Simulation summary

Compound	Symmetry	System	Theory	Remark	Result
Si22C22O33H66 supercell representing low-k OSG (SiCOH) with one terminal methyl per Si	-	reaction Si-CH3 + H2 → Si-H + CH4 of one molecule with one Si-CH3 bond, at the bond with the lowest transition state found	PBE0-D3(BJ) on r2SCAN+rVV10 geometries	barely checked against measurements; the glass is a bond-switching model; probably about 0.2 eV too low, to judge by coupled cluster on molecules	E_TS − E(lowest state of the molecule beside the bond) 2.90 eV
rhombohedral BaTiO3	-	As at an interstitial site (As_i)	r2SCAN with HSE06 band edges	a lower state may be missing	highest stable charge state 5 e; lowest stable defect charge state -1 e
CH3C(CH)CHC(CH2)CH2 adsorbed on Ru(10-15)	-	-	optB88-vdW//rev-vdW-DF2	the same calculation in rev-vdW-DF2 missed its lab check	formation energy referenced to gas-phase CH4 and H2 4.55 eV
cleavage of boron from surface-bound BBB, with B2 and B both staying adsorbed, on tetragonal WSi2(112) terminated by silicon	-	-	harmonic transition-state theory on RPBE//rev-vdW-DF2	an adsorbed atom has sunk below the surface; the surface itself rearranges; a lower path, on which other bonds change too, may exist; only an estimate, as no saddle converged	300 °C reverse rate constant per site at unit coverages, log10(k/s⁻¹) 6.3
one Ru interstitial in hydrogenated amorphous silicon carbide, a-SiC:H, at 42% H	-	charge +2, Fermi level at mid-gap, mean over cells' lowest sites	r2SCAN+rVV10 on r2SCAN geometries	not checked against measurements; the glass is a bond-switching model	E_sol vs. bulk Ru 4.10 eV; solution energy (atomic Ru reference) -2.57 eV
C–O bond cleavage in chemisorbed CO, leaving C and O adatoms on Ir(111)	-	-	harmonic transition-state theory on rev-vdW-DF2	this method missed its lab check on barriers	log10 of the forward rate coefficient in s⁻¹ at 200 °C -20.5; log10 of the forward rate coefficient in s⁻¹ at 300 °C -14.8; log10 of the forward rate coefficient in s⁻¹ at 400 °C -10.8; 300 °C reverse rate constant per site at unit coverages, log10(k/s⁻¹) -3.0; reactive sticking coefficient at 300 °C (log10) -12.2
intermetallic Al3Zr	I4/mmm	O atoms dispersed at random in the lattice interstices, D023 structure, 2.9 per 100 lattice sites	LDA on PBEsol geometries	-	Fermi-level DOS per atom 0.29 states/(eV atom)
Si2Cl6 on an amorphous InGaZnO4 film surface with [OH] = 6.9 nm⁻²	-	coverage 0.86 per nm², reacted: split into Si2Cl5 (on O) and Cl (on Ga), 1 Si-Cl bond opened	rev-vdW-DF2//r2SCAN+rVV10	not checked against measurements; one small patch, and a learned potential made the glass; the surface is metastable, as it has a lower form; other products may be lower	reaction energy for chemisorption from the gas, with reaction at the surface (negative = exothermic) -2.12 eV